First-principles data

Task: estimate the r2SCAN+rVV10 result for the band of the skeletal bend at N bonded to two C and Hf (mixed with the skeletal bend at Hf bonded to three N and O; 2 modes per cell) at the reacting site after the step O-H* + Hf(NEtMe)4 → O-Hf(NEtMe)3* + HNEtMe on (2×1)-reconstructed Si(100) surface with each dimer capped by one OH and one H and all OH on the same side of the row (1.2 nm² cell) (remark: not checked against measurements; this method's intensities are noisy on Si and Ge, and weak ones by twofold or more; the product may have lower forms).
Answer: IR intensity per cell with the field normal to the surface 14 km/mol

Task: estimate the r2SCAN on HSE06 geometries result for the N vacancy adjacent to B at the Si position in Si2N2O (disilicon dinitride oxide) [Cmc21] (charge -1, spin 1/2, about C1 symmetry, nucleus: Si with 1 O at 1.68 Å, 2 N at 1.81 to 1.83 Å and 1 Si at 2.48 Å, 2.92 Å from the atom with the most spin) (remark: this charge is never the stable one; the isotropic part lacks core polarization).
Answer: A_iso(²⁹Si) -166 MHz and axial spin-dipolar term b of the ²⁹Si A-tensor (A∥ = a_iso + 2b) -20.8 MHz

Q: What does ωB97X-D3(BJ) give for the pre-reaction complex of the gas-phase protolysis MoO2F2 + N2H4 → MoO2(NH2NH)F + HF (singlet)?
A: The r_H–F (bond formed during the reaction) is 2.60 Å and the Mayer bond order for the hydrogen–fluorine bond established in the course of the reaction is 0.00.

Task: estimate the HSE06 (relaxed in HSE06) result for the nitrogen-on-oxygen substitutional defect in InGaZnO4 (amorphous) (at an O site originally bonded to Ga at 1.84 Å, Ga at 1.88 Å, Zn at 2.03 Å, Fermi level at the conduction band minimum, against ½N2 and ½O2) (remark: a learned potential made the glass; not checked against measurements, and a related check on crystals missed; one site in one model).
Answer: energy of formation for charge state +1 5.71 eV, energy of formation for charge state 0 4.82 eV and energy of formation for charge state -1 3.85 eV

Q: What does ωB97M-V//ωB97X-D3(BJ) give for gaseous TeCl(NEtMe) (name: chloro(ethylmethylamido)tellurium) (remark: not checked against measurements; the ion is at best metastable)?
A: The AIE is 7.76 eV.

Task: estimate the transition-state theory on ωB97M-V//r2SCAN+rVV10 result for tricarbonyl(1,3-cyclohexadiene)ruthenium adsorbed on methylated amorphous SiO2 (a model of SiOCH), with 2.8 Si-CH3 and 1.4 OH per nm² (1.45 nm² cell, gas at 10 Pa) (remark: not checked against measurements; one patch of a glass that a learned potential made; the slab may have a lower form).
Answer: log10(equilibrium coverage) of the molecularly adsorbed species at 250 °C, as a fraction of sites and with reactions neglected -8.5

Q: What does RPBE give for off-center C on Co's site in CoSi [P213] (remark: not checked against measurements)?
A: The formation energy relative to the most stable C site in the extreme Co-rich limit, where a native defect has zero formation energy is 2.81 eV, the formation energy relative to the most stable C site in the extreme Si-rich limit, where a native defect has zero formation energy is 0.00 eV and the relative formation energy of C (most stable site = 0) at chemical potentials midway between the two limits is 1.08 eV.

Task: estimate the HSE06 result for hydrogen interstitial defect in amorphous In-Ga-Zn oxide of metal composition In:Ga:Zn = 2:1:2 (mean over 3 sites with 2 In + 1 Ga around the hydroxyl's O) (remark: a learned potential made the glass; not checked against measurements).
Answer: lowest single-hop oxygen-to-oxygen proton migration barrier, charge +1 0.78 eV

Task: estimate the HSE06 result for sodium silicide (NaSi6) [Cmcm] (r2SCAN structure, axes a < b < c).
Answer: specific Sharvin conductance, (111) plane 0.416 ×10¹⁵ S/m²

Task: estimate the r2SCAN+rVV10 result for a Pca2_1 HfO2 (111) slab in vacuum (5 cation layers) (polar axis c, with 4 × (O replaced by 2 F) on each face per 45 Å² cell) (remark: not checked against measurements).
Answer: mean bond length of F bound to 1 cation (at the polarization's positive face) 1.88 Å, mean Bader charge of F bound to 1 cation (at the polarization's positive face) -0.65 e, mean bond length of fluorine with 2 cation neighbours on the positively polarised face 2.14 Å, average Bader charge on F atoms bonded to 2 cations at the positively polarized surface -0.74 e, mean bond length of fluorine with 3 cation neighbours on the positively polarised face 2.25 Å and average Bader charge on F atoms bonded to 3 cations at the positively polarized surface -0.79 e

Task: estimate the HSE06 + one-dimensional multiphonon theory result for Sc on Ga's site next to a vacancy of Ga in wurtzite GaN [P63mc] (net spin 2 μB at charge -1 and 1 μB at charge -2) (remark: the carrier changes its orbital on the way; from an extrapolated curve; other routes probably dominate; such values missed their lab check badly, and real capture can be far faster).
Answer: direct multiphonon-emission cross section for valence-band hole capture at 300 K, q = -2 9.7e-20 cm², direct multiphonon-emission cross section for valence-band hole capture at 150 K, q = -2 3.4e-20 cm², direct multiphonon-emission cross section for valence-band hole capture at 450 K, q = -2 4.6e-19 cm², direct multiphonon hole capture coefficient at 300 K for the defect in charge state -2 9.7e-13 cm³/s and Ea(σp) near 300 K, q = -2 before capture 0.08 eV

Task: estimate the LAK on r2SCAN geometries result for an O atom (neighbours Ga at 1.85 Å (which has 4 O), Zn at 2.07 Å (5 O), In at 2.26 Å (5 O), Zn at 2.41 Å (4 O); 2.43 Å from the defect) at an O vacancy (charge +1; the missing O was bonded to 1 Ga and 2 Zn; nearest metals Zn at 1.6 Å, Ga at 1.8 Å, Zn at 2.4 Å, Zn at 2.6 Å and Ga at 2.8 Å) in amorphous In-Ga-Zn-O (In:Ga:Zn = 1:3:6) (remark: a learned potential made the glass; this form is never the stable one in HSE06).
Answer: local s spin magnetization inside the PAW sphere 0.006 electrons and p spin population ρp inside the atom's PAW sphere 0.080 electrons

Q: What does r²SCAN give for Al at the Y position in cubic yttrium oxide [Ia-3] (in its lowest form at each charge) (remark: the supercell may bias an open shell's anisotropy; not checked against measurements)?
A: The lowest of the three principal elastic dipole components, charge +1, Fermi level pinned to the VBM (positive = lattice dilation) is -12.7 eV, the elastic dipole tensor, middle principal component, q = +1, EF at VBM, positive if the defect expands the lattice is -11.7 eV and the largest eigenvalue of the defect force-dipole tensor at charge +1, with the Fermi level at the valence band edge (positive when the defect expands the lattice) is -8.3 eV.

Task: estimate the rev-vdW-DF2//r2SCAN+rVV10 result for (dimethylamino)dimethyl(octyl)silane adsorbed on bare Cu(111) surface (1.48 nm² cell) (remark: this method missed its lab check on desorption; crowded by its periodic images).
Answer: E_ads of the molecule (negative = bound) -1.36 eV

Q: What does r²SCAN give for the Sn vacancy adjacent to F at the O position in cassiterite (tin dioxide) (charge -3)?
A: The mean Bader charge per atom for 2 O atoms lying 3.2 Å from the defect center is -1.29 e, the q_Bader(O) for one atom 3.3 Å from the defect center is -1.24 e, the q_Bader(Sn) for one atom 3.5 Å from the defect center is 2.53 e, the mean Bader charge per atom for 2 O atoms lying 3.8 Å from the defect center is -1.29 e, the q_Bader(O) for one atom 3.9 Å from the defect center is -1.29 e and the q_Bader(Sn) for one atom 4.0 Å from the defect center is 2.57 e.

Task: estimate the HSE06 result for the Zn vacancy in wurtzite zinc oxide [P63mc] (net spin 2 μB at charge 0 and 1 μB at charge -1) (remark: the carrier changes its orbital on the way; from an extrapolated curve; such barriers missed their lab check, and real ones can be far lower).
Answer: ΔEb for hole capture, q = -1 (classical, from potential energy curves along the configuration coordinate) 0.04 eV

Q: What does optB88-vdW//rev-vdW-DF2 give for the O-transfer step from adsorbed MoOF3 to the Mo(321) surface, MoOF3* → MoF3* + O* (remark: the same calculation in rev-vdW-DF2 missed its lab check)?
A: The activation barrier relative to the adsorbed reactant is 0.62 eV.

Q: What does RPBE//rev-vdW-DF2 give for the reaction Ru(CH2CHCHCH2)(PhEt)* + O* → Ru(cyclo[C(CHCH3)CHCHCHCHCH])(CH2CHCHCH2)* + OH* on Ru(0001) (PhEt: ethylbenzene) (remark: this method puts whole depositions too far uphill)?
A: The ΔrE for separately adsorbed species is 0.01 eV.

Q: What does r2SCAN ΔSCF on r2SCAN+rVV10 geometries give for a surface Al atom (bonded to 6 Ni and 4 Al, and to O of the adsorbate; level with the adsorbate-free surface's top heavy atom) beside intact adsorbed hexafluoroacetylacetone (enol) on clean NiAl(110) slab (coverage 1.08 per nm²) (remark: its lab check passed, but had no case like this)?
A: The ΔBE(Al 2p3/2) vs. the substrate peak is 0.42 eV, the Al 2p3/2 initial-state shift vs. the substrate line is 0.45 eV and the Al 2p3/2 final-state shift vs. the substrate line is -0.03 eV.

Task: estimate the HISS result for a HfO2/SiO2 stack on a (110)-oriented silicon substrate, with SiO2 next to the silicon (interface 2, the first interface of SiO2 with HfO2) (remark: one small model of the interface; the same calculation in HSE06 missed its lab check).
Answer: valence band offset, EV(a-SiO2) − EV(a-HfO2) -1.00 eV and conduction band offset (CBO) of amorphous HfO2 relative to amorphous SiO2, positive if the HfO2 CBM is higher -1.19 eV

Task: estimate the CCSD(T)//ωB97X-D3(BJ) result for the gas-phase dissociative electron attachment e⁻ + SiH2(CF3) → SiH2 + CF3⁻ (remark: not checked against measurements).
Answer: thermochemical threshold Eth(0 K) 0.84 eV

Q: What does scalar-relativistic LDA give for an isolated pair of neutral Ar and Pb atoms (lowest electronic state found, head-on collision, by centre-of-mass energy) (remark: not checked against measurements)?
A: The closest-approach distance at 300 eV is 0.878 Å, the closest-approach distance at 1000 eV is 0.632 Å and the closest-approach distance at 3000 eV is 0.4419 Å.

Q: What does optB88-vdW//rev-vdW-DF2 give for CH3CH2CH3* dissociation to CH3CH2CH2* + H* over ε-TaN(10-11) with N termination (remark: not checked against measurements)?
A: The ΔrE for separately adsorbed species is -0.92 eV.

Q: What does scalar-relativistic Hartree-Fock give for an isolated pair of neutral Zn and La atoms (lowest electronic state found, spin-unrestricted) (remark: unlike r2SCAN's)?
A: The excess of α over β electrons at an interatomic distance of 0.4 Å is 3, the excess of α over β electrons at an interatomic distance of 0.7 Å is 5, the excess of α over β electrons at an interatomic distance of 0.9 Å is 3, the excess of α over β electrons at an interatomic distance of 1.2 Å is 3, the excess of α over β electrons at an interatomic distance of 1.3 Å is 3 and the excess of α over β electrons at an interatomic distance of 1.4 Å is 3.